First-principles data

When Dy2FeGa8 (P4/mmm) is calculated with r2SCAN meta-GGA, the nearest neighbours (Fe–Ga) is 2.48 Å, the nearest neighbours (Ga–Ga) is 2.60 Å and the nearest neighbours (Dy–Ga) is 2.98 Å.

We ran r2SCAN meta-GGA on monoclinic CaPu4O12 (C2/m, #12) and found that its nearest neighbours (Pu–O) is 1.83 Å and its nearest neighbours (Ca–O) is 2.43 Å.

We ran r²SCAN+U on orthorhombic Ce3PuO7 (Cmcm, #63) and found that its nearest neighbours (Pu–O) is 2.22 Å and its nearest neighbours (Ce–O) is 2.31 Å.

We ran r2SCAN meta-GGA on rhombohedral AgAu2Zn4 (R-3m, #166) and found that its nearest neighbours (Au–Zn) is 2.56 Å and its nearest neighbours (Ag–Zn) is 2.70 Å.

We ran r²SCAN+rVV10 on AgC6F5 (Cmcm) and found that its nearest neighbours (C–F) is 1.33 Å, its nearest neighbours (C–C) is 1.38 Å and its nearest neighbours (Ag–C) is 2.19 Å.

We ran r²SCAN+rVV10 on monoclinic C3H6S4 (P21/c, #14) and found that its nearest neighbours (C–H) is 1.09 Å and its nearest neighbours (C–S) is 1.79 Å.

When Sc2OsPt (Fm-3m) is calculated with r2SCAN meta-GGA, the nearest neighbours (Sc–Os) is 2.80 Å and the nearest neighbours (Sc–Pt) is 2.80 Å.

When triclinic TlCuCoCl6 (P1, #1) is calculated with r²SCAN+U+rVV10, the nearest neighbours (Cu–Cl) is 2.28 Å, the nearest neighbours (Co–Cl) is 2.36 Å and the nearest neighbours (Tl–Cl) is 2.46 Å.

When monoclinic Na2Sr3US6 (C2/m, #12) is calculated with r²SCAN+rVV10, the nearest neighbours (U–S) is 2.73 Å, the nearest neighbours (Na–S) is 2.92 Å and the nearest neighbours (Sr–S) is 2.92 Å.

When monoclinic MoBi2S (C2/m, #12) is calculated with r²SCAN+rVV10, the nearest neighbours (Mo–S) is 2.37 Å, the nearest neighbours (Mo–Bi) is 2.94 Å and the nearest neighbours (Bi–Bi) is 3.01 Å.

We ran r2SCAN meta-GGA on tetragonal MgNiSn4 (I4/mcm, #140) and found that its nearest neighbours (Ni–Sn) is 2.78 Å and its nearest neighbours (Mg–Sn) is 3.06 Å.

We ran r²SCAN+rVV10 on rhombohedral ordered Mg0.5Cd0.5Po (R3m, #160) and found that its nearest neighbours (Mg–Po) is 2.87 Å and its nearest neighbours (Cd–Po) is 2.90 Å.

When BaCuBSe3 (C2/m) is calculated with r²SCAN+rVV10, the nearest neighbours (B–Se) is 1.93 Å, the nearest neighbours (Cu–Se) is 2.28 Å and the nearest neighbours (Ba–Se) is 3.29 Å.

We ran r2SCAN meta-GGA on orthorhombic La2Au3Al (Pmm2, #25) and found that its nearest neighbours (Au–Al) is 2.57 Å, its nearest neighbours (Au–Au) is 2.82 Å and its nearest neighbours (La–Au) is 3.19 Å.

We ran r2SCAN meta-GGA on Ca2GaIrO6 (P21/c) and found that its nearest neighbours (Ir–O) is 1.93 Å, its nearest neighbours (Ga–O) is 1.95 Å and its nearest neighbours (Ca–O) is 2.30 Å.

We ran r2SCAN meta-GGA on Sc2RhGa (P4/mmm) and found that its nearest neighbours (Sc–Rh) is 2.80 Å and its nearest neighbours (Sc–Ga) is 2.89 Å.